Simulation summary

| Compound | Symmetry | experiment | Method | Result |
|---|---|---|---|---|
| VMn2B4 | Immm | - | r²SCAN | density 5.94 g/cm3; decomposition energy ΔEd (compound minus competing phases) -13 meV/atom; cohesive energy 5.76 eV per atom; electronic DOS g(EF) 0.25 per eV per atom |
| Fe3B2 | P4/mbm | - | GGA-PBEsol | density 7.51 g/cm3; decomposition energy ΔEd (compound minus competing phases) 55 meV/atom; electronic DOS g(EF) 0.82 per eV per atom |
| YHf2N3 | P-3m1 | - | r²SCAN | density 10.87 g/cm3; decomposition energy ΔEd (compound minus competing phases) 16 meV/atom; cohesive energy 7.14 eV per atom; electronic DOS g(EF) 0.25 per eV per atom |
| Na8Si7O18 | R-3m | - | r²SCAN | density 3.02 g/cm3; decomposition energy ΔEd (compound minus competing phases) 30 meV/atom; cohesive energy 5.47 eV per atom |
| CaZrGeO5 | P-1 | - | r²SCAN | density 4.43 g/cm3; decomposition energy ΔEd (compound minus competing phases) 13 meV/atom; cohesive energy 6.18 eV per atom |
| Li2HgGeSe2S2 | C2 | - | r²SCAN | density 4.62 g/cm3; decomposition energy ΔEd (compound minus competing phases) 7 meV/atom; cohesive energy 3.11 eV per atom |
| Cd3ZnSe4 | P-43m | - | r²SCAN+rVV10 | density 5.57 g/cm3; decomposition energy ΔEd (compound minus competing phases) 9 meV/atom; cohesive energy 2.80 eV per atom |
| Mg5VO6 | C2/m | - | r²SCAN+U | density 3.93 g/cm3; decomposition energy ΔEd (compound minus competing phases) 10 meV/atom |
| VCo | I41/amd | - | r²SCAN | density 7.77 g/cm3; decomposition energy ΔEd (compound minus competing phases) 182 meV/atom; cohesive energy 4.67 eV per atom; electronic DOS g(EF) 1.04 per eV per atom |
| Ba3(BO3)P | P63/mmc | - | r²SCAN | density 4.65 g/cm3; decomposition energy ΔEd (compound minus competing phases) -34 meV/atom; cohesive energy 5.53 eV per atom |
| Hf3Al4C6 | R-3m | - | r²SCAN | density 7.68 g/cm3; decomposition energy ΔEd (compound minus competing phases) 20 meV/atom; cohesive energy 6.70 eV per atom; electronic DOS g(EF) 0.14 per eV per atom |
| Gd3(BO3)S3 | P-1 | - | r²SCAN | density 6.14 g/cm3; decomposition energy ΔEd (compound minus competing phases) 0 meV/atom; cohesive energy 6.40 eV per atom |
| Y2TeSe2 | Immm | - | r²SCAN+rVV10 | density 4.86 g/cm3; decomposition energy ΔEd (compound minus competing phases) 14 meV/atom; cohesive energy 5.33 eV per atom |
| Co4Ga3Ge | R3 | - | r²SCAN | density 8.83 g/cm3; decomposition energy ΔEd (compound minus competing phases) 49 meV/atom; cohesive energy 4.01 eV per atom; electronic DOS g(EF) 0.77 per eV per atom |
| Mn3Ni5 | Cmmm | - | r²SCAN | density 8.28 g/cm3; decomposition energy ΔEd (compound minus competing phases) 29 meV/atom; cohesive energy 4.34 eV per atom; electronic DOS g(EF) 0.62 per eV per atom |
| Mg2GeSiN4 | Pc | - | r²SCAN+rVV10 | density 3.84 g/cm3; decomposition energy ΔEd (compound minus competing phases) 3 meV/atom; cohesive energy 5.07 eV per atom |
| Ti4Co4Ge7 | I4/mmm | - | r²SCAN | density 7.55 g/cm3; decomposition energy ΔEd (compound minus competing phases) 16 meV/atom; cohesive energy 4.76 eV per atom; electronic DOS g(EF) 0.56 per eV per atom |
| Ba3Sc2O7 | I4/mmm | - | r²SCAN | density 5.39 g/cm3; decomposition energy ΔEd (compound minus competing phases) 81 meV/atom; cohesive energy 5.86 eV per atom; electronic DOS g(EF) 0.63 per eV per atom |
| Ca2(CO3)F2 | Pbcn | density 3.126 g/cm³ (brenkite, X-ray cell) | r²SCAN | density 3.17 g/cm3; decomposition energy ΔEd (compound minus competing phases) 10 meV/atom; cohesive energy 5.86 eV per atom |
| CaCo4(TeO3)4Br2 | C2/c | - | r²SCAN+U+rVV10 | density 5.05 g/cm3; decomposition energy ΔEd (compound minus competing phases) -10 meV/atom |
| 6H-Ba3Cr2WO9 | P63/mmc | - | r²SCAN | density 7.10 g/cm3; decomposition energy ΔEd (compound minus competing phases) -51 meV/atom; cohesive energy 5.96 eV per atom |
| Cu3Ag | P4/nmm | - | r²SCAN | density 9.59 g/cm3; decomposition energy ΔEd (compound minus competing phases) 57 meV/atom; cohesive energy 3.58 eV per atom; electronic DOS g(EF) 0.29 per eV per atom |
| Y3Pt2Ga9 | Immm | - | r²SCAN | density 8.33 g/cm3; decomposition energy ΔEd (compound minus competing phases) 11 meV/atom; cohesive energy 4.28 eV per atom; electronic DOS g(EF) 0.28 per eV per atom |
| C4HN5 | P21/c | - | r²SCAN+D4 | density 1.60 g/cm3; decomposition energy ΔEd (compound minus competing phases) 456 meV/atom |
| Fe5SiO8 | P21/c | - | r²SCAN+U | density 4.89 g/cm3; decomposition energy ΔEd (compound minus competing phases) 19 meV/atom |
| cesium magnesium iodide (CsMgI3) | P63/mmc | - | r²SCAN | density 4.25 g/cm3; decomposition energy ΔEd (compound minus competing phases) -8 meV/atom; cohesive energy 2.71 eV per atom |
| SrH(OH) | P21/m | - | r²SCAN | density 3.11 g/cm3; decomposition energy ΔEd (compound minus competing phases) 25 meV/atom; cohesive energy 3.79 eV per atom |
| La2Ir2Cd | C2/c | - | r²SCAN | density 10.85 g/cm3; decomposition energy ΔEd (compound minus competing phases) 5 meV/atom; cohesive energy 5.31 eV per atom; electronic DOS g(EF) 0.36 per eV per atom |
| Na2Mn3O7 | P-1 | - | r²SCAN+U | density 3.91 g/cm3; decomposition energy ΔEd (compound minus competing phases) -57 meV/atom |
| Fe2AlGe | Fm-3m | - | r²SCAN | density 7.49 g/cm3; decomposition energy ΔEd (compound minus competing phases) 198 meV/atom; cohesive energy 4.17 eV per atom; electronic DOS g(EF) 0.57 per eV per atom |
| D0a NbNi3 | - | - | r²SCAN | density 9.28 g/cm3; decomposition energy ΔEd (compound minus competing phases) -79 meV/atom; cohesive energy 5.38 eV per atom; electronic DOS g(EF) 0.63 per eV per atom |
| BeGaPSe | R3m | - | r²SCAN | density 4.13 g/cm3; decomposition energy ΔEd (compound minus competing phases) 48 meV/atom; cohesive energy 3.82 eV per atom |